Calculated properties

formula & symmetry & method & calculated band gap [eV] \\
\hline
Ta2AlSn3 & Fmm2 & DFT (LDA) & 0.0 \\